Calculated properties

- H-terminated Ge(111) (one H per surface Ge atom), etch step (*Ge)SiH2F + HCl(g) → *GeH + SiH2ClF(g) (HCl breaking the last Si-Ge back bond), 1.25 nm² cell: r²SCAN+rVV10 new Ge-H bond length in the product 1.54 Å